Calculations on 6-atom Zn nanocluster on ML h-BN (non-reacted adsorption configuration) with r2SCAN+rVV10 (remark: this method missed its lab check; a larger cell may hold a lower, longer shape) yield an energy of the heaped or upright form relative to the flat-lying form of -0.19 eV.

With rev-vdW-DF2, we obtain for a 6-atom Bi cluster on bare Si(100), with buckled dimers (p(2×2)) (unreacted with the surface) (remark: the same calculation in r2SCAN+rVV10 missed its lab check) an energy of the heaped or upright form relative to the flat-lying form of 0.61 eV.

Calculations on magnesium cluster containing 6 atoms, supported on ruthenium(0001) (non-reacted adsorption configuration) with RPBE (remark: the same calculation in r2SCAN+rVV10 missed its lab check) yield an energy of the heaped or upright form relative to the flat-lying form of 0.89 eV.

With r2SCAN+rVV10, we obtain for Re_3 on single-layer WS2 (non-reacted adsorption configuration) (remark: this method missed its lab check; rests on an intact structure that is metastable against reacting with the surface; the program warned about an electronic state) an energy of the heaped or upright form relative to the flat-lying form of -1.10 eV.

With rev-vdW-DF2, we obtain for a 3-atom Bi cluster on hydroxylated α-Al2O3(0001), with 15.3 bridging OH per nm² (non-reacted adsorption configuration) (remark: the same calculation in r2SCAN+rVV10 missed its lab check; the flat form isn't level) an energy of the heaped or upright form relative to the flat-lying form of 0.43 eV.

With DFT (PBEsol), we obtain for a 4-atom Mn cluster on Ag(111) (unreacted with the surface) (remark: the same calculation in r2SCAN+rVV10 missed its lab check) an energy of the heaped or upright form relative to the flat-lying form of 0.63 eV.

Calculations on the Au_5 cluster on the bare CoSi2(111) surface, Si-Co-Si trilayer termination (non-reacted adsorption configuration) with r2SCAN+rVV10 (remark: this method missed its lab check; a larger cell may hold a lower, longer shape) yield an energy of the heaped or upright form relative to the flat-lying form of 0.47 eV.

Calculations on a 4-atom Zn cluster on monolayer MoTe2 (unreacted with the surface) with HSE06+D3(BJ)//r2SCAN+rVV10 (remark: the same calculation in r2SCAN+rVV10 missed its lab check) yield an energy of the heaped or upright form relative to the flat-lying form of 0.24 eV.